Simulation summary

## amorphous ternary oxide containing indium and zinc in a mole ratio of 1 to 2, Zn atom (bonded to 4 O; 3.48 Å from the defect) at an O vacancy holding one H (charge +1; as H on metal; the missing O was bonded to 4 Zn; nearest metals Zn at 1.9 Å, Zn at 1.9 Å, Zn at 2.4 Å, Zn at 3.1 Å and Zn at 3.2 Å)
LAK on r²SCAN geometries results
remark: such values missed their lab check; a learned potential made the glass
quadrupole coupling C_Q of ⁶⁷Zn: -15.4 MHz

## (010)-oriented β-Ga2O3 with a hydroxylated surface (terminal OH: 5.8 × 10¹⁴ cm⁻², bridging OH: 5.8 × 10¹⁴ cm⁻²), O atom (in CH3O3S; bonded to S, and to Ga of the surface) of the adsorbed product of the step OH* + MeSO3H → O3SMe* + H2O, θ = 0.73 nm⁻²
HSE06 ΔSCF on r²SCAN+rVV10 geometries results
remark: not checked against measurements; the product may have lower forms
core-level O 1s binding-energy shift (relative to O bonded to S in gaseous MeSO3H): -1.10 eV